Within r2SCAN+rVV10, Ag(111)-supported Ir6 cluster (lowest-energy geometry found, no chemical reaction with the support) (remark: this method missed its lab check; rests on an intact structure that is metastable against reacting with the surface) is found to have a reaction energy for cluster(N) → cluster(N−1) + isolated adatom, all adsorbed of 3.02 eV.

The reaction Si-O + NH3 → Si-NH2 + H-O of one molecule with one Si-O bond in low-k organosilicate glass (SiCOH) with a 1:1 CH3:Si ratio (Si₂₂C₂₂O₃₃H₆₆ supercell) (single site chosen for a low-energy TS and product: bond length 1.65 Å, Si under attack bound to 3 O and 1 C, departing O bound to 2 Si with a bond angle of 128°) was studied in PBE0-D3(BJ) on r2SCAN+rVV10 geometries (remark: the same calculation in r2SCAN+rVV10 missed its lab check on reaction energies; the glass is a bond-switching model), where its ΔrE relative to the infinitely separated molecule and glass, negative if exoergic equals -0.13 eV.

An In atom (neighbours O at 2.10, 2.11, 2.12, 2.18 and 2.37 Å; nearest metal Zn at 3.05 Å; 5.3 Å from the defect) at an O vacancy (charge +1; the missing O was bonded to 3 In and 1 Zn; nearest metals In at 1.6 Å, In at 2.0 Å, In at 2.8 Å, Zn at 2.8 Å and Zn at 3.3 Å) in InGaZnO₄ in a low-density amorphous state at 5.24 g/cm³ was studied in HSE06 on r2SCAN geometries (remark: a learned potential made the glass; this form is never the stable one in HSE06), where its site-projected s spin magnetisation (PAW sphere) equals 0.002 electrons, its p-orbital spin population in the atom's PAW sphere equals 0.003 electrons and its nd↑ − nd↓ in the atom's PAW sphere equals 0.001 electrons.

Within r2SCAN-D4//ωB97X-D3(BJ), the reaction Fe(CO)₃(OH₂)(g) → Fe(CO)₂(OH₂)(g) + CO(g) (remark: not checked against measurements) is found to have a dissociation energy at 0 K of 1.78 eV.

Within harmonic transition-state theory on rev-vdW-DF2, CH₃NC(CH₃)O* dissociation to CH₃NC(CH₂)O* + H* at the (101̄1) surface of ruthenium (remark: this method missed its lab check on barriers) is found to have a log10 kf(200 °C) in s⁻¹ of 8.4, a log10 kf(300 °C) in s⁻¹ of 9.2, a log10 kf(400 °C) in s⁻¹ of 9.7 and a log₁₀(k_−1/s⁻¹), reverse step, per site with θ = 1 for each reacting adsorbate, T = 300 °C of 5.8.

Within RPBE + dilute-defect thermodynamics, Mo vacancy in Al8Mo3 (C2/m) (site of multiplicity 2 and symmetry 2/m, cell with β = 101°) (remark: the same calculation in r2SCAN missed its lab check on diffusion in compounds) is found to have an effective formation energy at 300 °C in the stoichiometric crystal of 1.58 eV, an Arrhenius formation energy at 300 °C in Al-rich material (0.2 at.% excess Al) of 0.22 eV and an Arrhenius formation energy at 300 °C in Mo-rich material (0.2 at.% excess Mo) of 2.74 eV.

Within ωB97M(2)//PBE0-D3(BJ), the gas-phase reaction SiH3OCH(CH2N(CH3)2)(CH3) → Hdmap + SiH2 (Hdmap: 1-dimethylamino-2-propanol) (remark: not checked against measurements) is found to have an enthalpy of reaction at 298 K of 314.2 kJ/mol.

The O_N–Hᵢ pair in wurtzite AlN (ground-state configuration in each charge state) was studied in HSE06 hybrid DFT (remark: not checked against measurements), where its lowest principal elastic dipole moment at charge 0 (positive sign: defect expands the lattice) equals 1.7 eV, its median of the three elastic dipole tensor eigenvalues for the defect with charge 0 (positive when the crystal tends to expand) equals 1.7 eV and its largest eigenvalue of the defect force-dipole tensor at charge 0 (positive when the defect expands the lattice) equals 5.5 eV.

Within r2SCAN meta-GGA, an asymmetric Σ3 (771)/(113) [11̄0] tilt boundary in diamond-cubic germanium (remark: not checked against measurements; a lower structure may exist) is found to have a γGB of 0.348 J/m^2 and a BFV (boundary free volume per unit area) of 0.05 Å.

Within r2SCAN molecular dynamics, the O recoil in HfO₂ (monoclinic baddeleyite structure, axes a < b < c, β = 99°, bonded to 3 Hf, 192-atom cell at 0 K, kicked about 3° off the line of one of its bonds, towards that neighbour, 3° from pointing at a bonded neighbour, 68° from the c axis, on a line that passes 0.1 Å from the Hf atom 2.0 Å ahead, one trajectory after a recoil of 35.7 eV) (remark: the pseudopotentials are a few % off in the closest collision) is found to have a potential energy relative to the perfect crystal at 2.71 fs of 6.80 eV, a potential energy relative to the perfect crystal at 3.82 fs of 17.59 eV, a potential energy relative to the perfect crystal at 5.66 fs of 32.87 eV, a potential energy relative to the perfect crystal at 8.57 fs of 5.95 eV, a potential energy relative to the perfect crystal at 12.55 fs of 1.60 eV and a potential energy relative to the perfect crystal at 18.55 fs of 13.49 eV.

Within HSE06 on r2SCAN+rVV10 geometries, rock-salt ZnO doped with 66.7 at.% Mg (cation basis) (no applied stress, one SQS realization with cell contents Mg₃₂Zn₁₆O₄₈) (remark: the same calculation in r2SCAN+rVV10 missed its lab check) is found to have an energy difference from the wurtzite phase, E − E_wurtzite of -35.9 meV per formula unit.

Vacancy-assisted Pd migration in NiSi (Pnma) (substitutional on the Si site, paired with a Si vacancy, b < a < c setting) was studied in r2SCAN meta-GGA (remark: this method missed its lab check; may not be converged with the cell's size; an upper bound), where its activation energy of diffusion at a fixed vacancy concentration equals 1.28 eV.

Within B2GP-PLYP-D3(BJ)//ωB97X-D3(BJ), the gas-phase dissociative ionization e⁻ + BCl2(NMe3) → BCl2⁺ + NMe3 + 2 e⁻ (remark: not checked against measurements) is found to have a thermochemical reaction threshold ΔE(0 K) of 8.75 eV.

Within r2SCAN-D4//ωB97X-D3(BJ), gaseous SiHI2 (name: diiodosilyl radical) is found to have an ionization energy (adiabatic) of 7.48 eV.

substitutional Ge at the Co site 3.0 Å below the Co/Si-terminated CoSi(100) surface was studied in rev-vdW-DF2 (remark: this method missed its lab check on pure metals; the clean slab may be magnetic; metastable, as a structure with a displaced host atom lies over 1 eV lower), where its Ge_Co defect formation energy (μ_Ge from solid Ge, μ_Co from ferromagnetic bulk Co) equals 2.88 eV.

a Si dangling bond with mixed back-bonding (two C, one N) near nitrided-SiO₂-covered 4H-SiC(112̄0) (0.6 Å into the 4H-SiC from interface 1, total charge 0, reaction: Si• + H2 → Si-H + H) was studied in HISS + transition-state theory with a kT/h prefactor (remark: one path at one site in one model; the same calculation in HSE06 missed its lab check), where its base-10 logarithm of the zero-point-corrected forward rate in s⁻¹ at 125 °C equals 7.3 and its base-10 logarithm of the zero-point-corrected forward rate in s⁻¹ at 400 °C equals 9.9.

Within transition-state theory on rev-vdW-DF2//r2SCAN+rVV10, octylphosphonic acid adsorbed on amorphous SiO2 with 4.1 OH per nm² (2.90 nm² cell) (remark: not checked against measurements; one patch of a glass that a learned potential made; the slab has a lower form) is found to have an Arrhenius activation energy for molecular desorption (250 °C) of 1.61 eV, a decadic logarithm of the molecular desorption rate constant in s⁻¹ at 150 °C of 2.1, a decadic logarithm of the molecular desorption rate constant in s⁻¹ at 250 °C of 5.8, a decadic logarithm of the molecular desorption rate constant in s⁻¹ at 350 °C of 8.3 and a decadic logarithm of the molecular desorption rate constant in s⁻¹ at 450 °C of 10.0.

Within r2SCAN+rVV10, the reaction Be (adatom) + Ga (top layer) → Be (top layer) + Ga (adatom) (an adatom's exchange into the top layer) on adsorbate-free GaN(101̄0) (lateral cell area of 1.32 nm²) (remark: not checked against measurements) is found to have a reaction energy (ΔE_rxn) of -1.86 eV.

the gas-phase reaction In(OtBu) → In + OtBu was studied in ωB97M(2)//PBE0-D3(BJ) (remark: not checked against measurements; spin-orbit coupling is treated only roughly), where its reaction enthalpy for bond cleavage at 298 K equals 347.6 kJ/mol.

Ru on Li's site in ferroelectric LiNbO3 (R3c) was studied in HSE06 hybrid DFT (remark: less sure for a partly filled d or f shell; the host's gap is unsure), where its (+2/+1) CTL above the VBM equals 3.09 eV and its (+2/+1) CTL below the CBM equals 2.14 eV.

gaseous TiHCl⁻ (quartet, anion of: chlorohydridotitanium) was studied in ωB97X-D3(BJ) (remark: a ground state's spin is unsure), where its stockholder (Hirshfeld) charge on Ti equals -0.26 e, its stockholder (Hirshfeld) charge on H equals -0.29 e, its stockholder (Hirshfeld) charge on Cl equals -0.45 e, its Hirshfeld spin on Ti equals 2.91, its Hirshfeld spin on H equals 0.03 and its Hirshfeld spin on Cl equals 0.06.

The reaction [C6H4N3]H* + HfCl4 → [C6H4N3]HfCl3* + HCl at a full inhibitor layer of benzotriazole (bound by benzotriazole → C6H5N3*; 2.0 per nm²) on bare W(110) (1.48 nm² cell, gas at 10 Pa) was studied in transition-state theory on r2SCAN+rVV10 (remark: not checked against measurements; an unconfirmed saddle; with estimated vibrations), where its lg(r_net / s⁻¹) per site, competing pathways excluded, T = 150 °C equals -4.9, its lg(r_net / s⁻¹) per site, competing pathways excluded, T = 250 °C equals -2.5 and its lg(r_net / s⁻¹) per site, competing pathways excluded, T = 350 °C equals -2.3.

B in place of one Al atom 4.7 Å below the Al-terminated θ-CuAl2(001) surface (B relaxes off the site) was studied in BEEF-vdW on rescaled rev-vdW-DF2 geometries (remark: the same calculation in rev-vdW-DF2 missed its lab check on pure metals; run without spin, though it may be magnetic), where its formation energy of substitutional B at the Al site relative to BH₃(g) − 3/2 H₂(g) and Al(s) equals 1.05 eV.

Within scalar-relativistic ωB97M-V, a two-atom system of uncharged F and Mg in free space (lowest-lying state found, unrestricted orbitals) (remark: unlike r2SCAN's) is found to have a net unpaired electron count at an internuclear distance of 0.1 Å of 1, a net unpaired electron count at an internuclear distance of 0.3 Å of 1, a net unpaired electron count at an internuclear distance of 0.35 Å of 1 and a net unpaired electron count at an internuclear distance of 0.4 Å of 1.